First-principles data

We ran DFT-HSE06 on Sc on Mg's site next to Sc on Mg's site in MgO (space group Fm-3m) (charge 0, spin 1, about D2h symmetry, nucleus: O with 4 Mg at 2.00 to 2.15 Å and 2 Sc at 2.17 Å, 2.17 Å from the atom with the most spin, mean of 2 alike) and found that its isotropic hyperfine interaction with the oxygen-17 nucleus is 1.78 MHz, its axial component of the ¹⁷O hyperfine tensor, (A∥ − A_iso)/2 is 2.06 MHz, its C_Q(¹⁷O) is 0.89 MHz, its EFG asymmetry parameter η is 0.62, its ∫(ρ↑ − ρ↓) dV over the atom's Voronoi cell is 0.077 electrons and its s-orbital spin population in the atom's PAW sphere is -0.001 electrons.

We ran r2SCAN-D4/SMD//B3LYP-D4 on the Si-Si oxidation step for Si in HCl/H2O2/H2O solution (cluster model: SiF3-SiH3) (microsolvated by 3 additional waters, 1 M etchant with its components preassociated, oxidation via a stepwise route) (remark: this method missed its lab check; the change with temperature is unreliable) and found that its log10(k_Eyring/s⁻¹) per bond at 80 °C with 1 mol/L pre-associated etchant is 5.9.

We ran G0W0@ωB97X-D3(BJ)//ωB97X-D3(BJ) on gaseous WF5(NiPr2) (name: (diisopropylamido)pentafluorotungsten) (remark: not checked against measurements) and found that its binding energy of the occupied level numbered 13 from the HOMO, degenerate sets counted once is 14.8 eV, its binding energy of the occupied level numbered 14 from the HOMO, degenerate sets counted once is 15.0 eV, its binding energy of the occupied level numbered 15 from the HOMO, degenerate sets counted once is 15.4 eV, its binding energy of the occupied level numbered 16 from the HOMO, degenerate sets counted once is 15.6 eV, its binding energy of the occupied level numbered 17 from the HOMO, degenerate sets counted once is 15.7 eV and its binding energy of the occupied level numbered 18 from the HOMO, degenerate sets counted once is 16.0 eV.

When *RuCl4 → *RuCl3 + *Cl on Ru(0001) predosed with oxygen to 9.8 atoms nm⁻² (A = 1.02 nm²) is calculated with RPBE//rev-vdW-DF2, the intrinsic activation energy of the surface step, from the adsorbed reactant is 0.31 eV, the TS energy vs. gas-phase reactant is 0.13 eV and the ΔE_TS relative to the clean surface (gas-phase reference for both) is 3.76 eV.

When an O atom (bonded to 2 Ga and 1 Zn; 3.07 Å from the defect) at interstitial H (charge -1; as a hydroxyl; nearest metals Ga at 2.2 Å, Ga at 2.2 Å, Zn at 2.4 Å, Ga at 2.9 Å and Ga at 3.1 Å) in amorphous Ga-Zn-O with Ga:Zn = 2:1 is calculated with DFT-r2SCAN (remark: not checked against measurements; a learned potential made the glass; metals trap two of the electrons; without the cell's charged background, about 0.2 eV higher per unit of positive charge; with the core hole its sign may differ), the ΔE_B(O 1s, initial state) with respect to the pristine-film O average is 0.42 eV and the defect-induced initial-state shift in the O 1s binding energy of the same atom is 0.17 eV.

We ran LAK on r2SCAN geometries on an In atom (bonded to 5 O; 2.83 Å from the defect) at an O vacancy (charge +2; the missing O was bonded to 3 In and 1 Ga; nearest metals In at 2.4 Å, In at 2.5 Å, Ga at 2.6 Å, In at 2.8 Å and Zn at 3.4 Å) in In-Ga-Zn oxide (amorphous, 5:1:6 metal atomic ratio) (remark: such values missed their lab check, which had only other elements; a learned potential made the glass) and found that its ¹¹⁵In NQCC (C_Q) is 252 MHz.

When a Hf atom (in Cl3Hf; bonded to 3 Cl, and to 3 O of the surface) of reacted HfCl4 (split into Cl3Hf (on In and O) and Cl (on In)) on bixbyite-phase In2O3(111) after hydroxylation, with 3.4 OH/nm² in bridging positions (θ = 0.56 nm⁻²) is calculated with PBEsol ΔSCF on r2SCAN+rVV10 geometries (remark: not checked against measurements; other products may be lower; less sure for a transition metal in a compound), the shift in Hf 4f7/2 core ionisation energy relative to hafnium attached to 4 Cl in HfCl4 gas is -3.17 eV.

When the aqueous reaction of H3PO4 with Si(NH2)2F–NHSiH3 (a molecular model of silicon nitride) to cleave the Si–N linkage (6 extra explicit H2O, [etchant] = 1 M, associative pathway) is calculated with ωB97M-V/SMD//B3LYP-D4 (remark: this method missed its lab check), the electronic energy of the entrance-channel complex relative to the separated-reactant asymptote is -62.1 kJ mol⁻¹, the electronic energy of TS1 (Si–O bond formation) relative to the isolated reactants is -49.5 kJ mol⁻¹, the electronic energy of adduct IM1 with respect to the separated reactants is -124.1 kJ mol⁻¹, the electronic energy of the second transition state (hydrogen transfer) with respect to the isolated reactants is -112.5 kJ mol⁻¹, the electronic energy of the second intermediate (adduct) relative to the isolated reactants is -152.3 kJ mol⁻¹ and the E_el(TS3, Si–O forming) − E_el(separated reactants) is -112.6 kJ mol⁻¹.

When a Re substitutional on W next to H at an interstitial site in 2H-tungsten diselenide (2H polytype, at the measured lattice, charge +1, C2v symmetry, local vibrational mode: the highest of 3) is calculated with DFT-r2SCAN, the wave number within the harmonic approximation is 1430 cm⁻¹, the vibrational wavenumber in the harmonic approximation using a cell with 72 sites and a single k point is 1399 cm⁻¹ and the harmonic wavenumber with deuterium substituted for the hydrogen atom of the defect is 1014 cm⁻¹.

When polar orthorhombic (Pca21) ZrO2 with Eu on 6.25% of the cation sites and compensating vacancies on 1.56% of the O sites (stress-free, one quasi-random Zr30Eu2O63 cell) is calculated with DFT-r2SCAN (remark: not checked against measurements), the a-axis lattice constant is 5.294 Å, the b is 5.101 Å and the cell parameter c is 5.140 Å.

We ran r2SCAN+rVV10 on Pd at an interstitial site in ZnTe (zinc telluride) (space group F-43m, No. 216) (remark: the spin is unsure; a lower state may be missing) and found that its number of unpaired electrons (q = +1) is 1, its number of unpaired electrons (q = 0) is 0.0 and its local magnetic moment on the Pd atom in charge state +1, within its PAW sphere is 0.30 μB.

We ran r2SCAN+rVV10//rev-vdW-DF2 on *CH2CCH → *CHCCH + *H over Rh(100) (remark: not checked against measurements) and found that its reaction energy E_rxn, non-interacting separate adsorbates is 0.14 eV.

We ran r2SCAN+rVV10 on a shorted capacitor of polar (Pca21) ZrO2 (001) between W(110) electrodes (8 cation planes thick, bcc W strained to fit the film, abrupt single-domain model, polarization counted from cubic fluorite, with 1/2 N added for each outermost cation at its top interface, polarized toward the top interface, planes counted from the interface that the polarization points away from) (remark: not checked against measurements) and found that its g(E_F) for cation layer 1 is 0.093 per eV per cation, its g(E_F) for cation layer 2 is 0.0058 per eV per cation, its g(E_F) for cation layer 3 is 0.00029 per eV per cation, its g(E_F) for cation layer 4 is 2.3e-05 per eV per cation, its g(E_F) for cation layer 5 is 2.5e-05 per eV per cation and its g(E_F) for cation layer 6 is 0.00037 per eV per cation.

When a short-circuited Ni(110)/Hf0.5Zr0.5O2(001)/Ni(110) capacitor with a polar Pca2_1 film (thickness = 8 cation planes, ordered alloy configuration, misfit strain applied to the fcc Ni electrodes, abrupt interfaces and a single domain assumed, polarization w.r.t. nonpolar cubic fluorite) is calculated with PBEsol on r2SCAN+rVV10 geometries (remark: the same calculation in r2SCAN+rVV10 missed its lab check; includes any change in the interface's bonding), the electron barrier change ΔΦ_n upon polarization switching (away from the electrode minus toward it) is -0.88 eV.

We ran DFT-HSE06 on a regular As-As bond with added F near the interface of Al2O3 on As-terminated GaAs(001) (1.0 Å into the GaAs from interface 1, the upper As-terminated (001) face of GaAs against Al2O3) (remark: one site in one model; the passivant doesn't stay bonded at the defect; the defect moves or rebonds away from this site) and found that its net spin magnetic moment in charge state 0 is 1 μB, its d_min of the F atom (bond to Al, q = 0) is 1.681 Å, its IAO partial charge on F (charge state 0) is -0.59 e and its largest atomic Hirshfeld spin population, on As, charge state 0 is 0.63 μB.

We ran LAK on r2SCAN geometries on an O atom (bonded to 2 In and 2 Zn; 3.15 Å from the defect) at interstitial H (charge -1; as H on metal; nearest metals Ga at 1.7 Å, Zn at 1.8 Å, Zn at 2.3 Å, Ga at 2.4 Å and Ga at 3.5 Å) in In-Ga-Zn oxide (amorphous, 1:1:2 metal atomic ratio) (remark: such values missed their lab check; a learned potential made the glass; usually not the lowest form at this charge) and found that its ¹⁷O C_Q is -4.25 MHz.

We ran DFT-PBEsol on substitutional C next to substitutional Si in germanium-I (at the measured lattice, charge 0, C3v symmetry, local vibrational mode: the highest of 4, mainly a stretch of Si-C) and found that its vibrational wavenumber in the harmonic approximation using a cell with 64 sites and a single k point is 588 cm⁻¹.

We ran rev-vdW-DF2 on r2SCAN+rVV10 geometries on one Ar atom in Sc2O3 with an amorphous structure (guest in the most stable position of one cell, its centre 1.22 Å from the nearest atom of the empty glass, nearest guest–host pair Ar–O at 2.65 Å) (remark: not checked against measurements; a learned potential made the glass; bonds of the glass change) and found that its ΔE_sol (free gas → dissolved state, negative if exothermic) is 2.13 eV.

We ran DFT-r2SCAN on an In atom (bonded to 5 O; 3.66 Å from the defect) at interstitial H (charge +1; as a hydroxyl; nearest metals Zn at 2.3 Å, In at 2.4 Å, In at 2.4 Å, In at 2.6 Å and In at 3.7 Å) in amorphous In-Zn oxide (In:Zn = 5:1) (remark: such values missed their lab check, which had only other elements; a learned potential made the glass; the sign means little, as η is near 1) and found that its ¹¹⁵In NQCC (C_Q) is 328 MHz and its EFG asymmetry parameter η is 0.91.

When a Rh substitutional on Al in ordered Ga0.875Al0.125As (space group F-43m, No. 216) (ordered alloy) is calculated with r2SCAN with HSE06 band edges (remark: a charge may not be stable), the maximum stable charge state, q_max is 2 e and the lowest stable charge state q is -2 e.

We ran BEEF-vdW on rev-vdW-DF2 geometries on an ordered monolayer of the alcohol C18H38O (R-OH → RO* + ½ H2, R = octadecyl) on bare (111)-oriented platinum surface (remark: not checked against measurements; a small difference, which magnifies errors) and found that its ΔE per added molecule (3.75 → 4.28 molecules/nm², ΔE < 0 favorable) is 0.0 eV and its ΔE per added molecule (4.28 → 5.00 molecules/nm², ΔE < 0 favorable) is 1.8 eV.

When an In atom (bonded to 6 O; 3.99 Å from the defect) at an O vacancy (charge 0; the missing O was bonded to 1 In and 3 Zn; nearest metals Zn at 1.9 Å, In at 2.2 Å, Zn at 2.3 Å, Zn at 2.3 Å and In at 3.3 Å) in amorphous In-Zn-O with In:Zn = 2:1 is calculated with LAK on r2SCAN geometries (remark: such values missed their lab check, which had only other elements; a learned potential made the glass; includes a lasting rearrangement of the glass), the ¹¹⁵In NQCC (C_Q) is 213 MHz.

When a C substitutional on O next to a Lu substitutional on Hf in monoclinic hafnium oxide (space group P21/c, No. 14) (charge +2, spin 1/2, on the O site with 3 Hf at a mean 2.08 Å, about C1 symmetry, nucleus: C with 2 O at 1.37 to 1.41 Å, 2 Hf at 2.30 to 2.50 Å and 1 Lu at 2.65 Å, part of the defect and with the most spin) is calculated with DFT-HSE06, the isotropic ¹³C hyperfine coupling constant is 82.1 MHz, the anisotropic ¹³C HFC A_aniso (A∥ = A_iso + 2A_aniso) is 59.3 MHz, the ∫(ρ↑ − ρ↓) dV over the atom's Voronoi cell is 0.541 electrons, the s-orbital spin population in the atom's PAW sphere is 0.021 electrons and the p contribution to the site's PAW-sphere spin magnetisation is 0.294 electrons.

When the SiH3CH3* → SiH2CH3* + H* step on CsCl-type RuSi(110) with Ru/Si termination and a CH3 precoverage of 8.2 nm⁻² (A = 0.97 nm²) is calculated with rev-vdW-DF2 (remark: the surface itself rearranges; the layer rearranges into a higher form than its reference, and a lower one may exist), the r(Si···H) of the scissile bond in the transition structure is 2.29 Å, the TS imaginary mode frequency with a frozen slab (absolute value) is 437 cm⁻¹, the net Bader charge on the adsorbate in the activated complex is 0.01 e and the ΔZPE‡ (forward) is -0.06 eV.